Computed values

Si(100)-(2×1), with one NH2 and one H on each dimer, and every NH2 on the same side of the row, recoil ejection of H from the surface, kick along the outward normal to the H atom, which has 1 H-N bond to the surface and is outermost, 1.18 nm² cell at 0 K, one trajectory after a recoil of 5.447 eV by r2SCAN molecular dynamics → greatest force pulling the H back 5.02 eV/Å, rise of the H at the greatest force 0.62 Å, angle of its flight from the normal (as the H comes clear) 47 degrees, kinetic energy of its lateral motion (as the H comes clear) 0.35 eV, kinetic energy of the slab (as the H comes clear) 0.18 eV, largest displacement in the slab (as the H comes clear) 0.32 Å
initially clean Cu(111) with 4.6 H atoms added per nm², recoil ejection of H from the surface, one trajectory with 2.782 eV imparted along the outward normal to the topmost atom, H, held to the surface by 3 H-Cu bonds, 0.66 nm² surface cell at 0 K by r2SCAN molecular dynamics → greatest force pulling the H back 1.97 eV/Å, rise of the H at the greatest force 0.89 Å, angle of its flight from the normal (as the H comes clear) 1 degrees, kinetic energy of its lateral motion (as the H comes clear) 0.00 eV, kinetic energy of the slab (as the H comes clear) 0.01 eV, largest displacement in the slab (as the H comes clear) 0.03 Å
initially clean Ru(0001) with 5.3 H atoms added per nm², recoil ejection of H from the surface, one trajectory with 3.034 eV imparted along the outward normal to the topmost atom, H, held to the surface by 3 H-Ru bonds, 0.76 nm² surface cell at 0 K by r2SCAN molecular dynamics → greatest force pulling the H back 2.07 eV/Å, rise of the H at the greatest force 0.89 Å, angle of its flight from the normal (as the H comes clear) 14 degrees, kinetic energy of its lateral motion (as the H comes clear) 0.01 eV, kinetic energy of the slab (as the H comes clear) 0.01 eV, largest displacement in the slab (as the H comes clear) 0.03 Å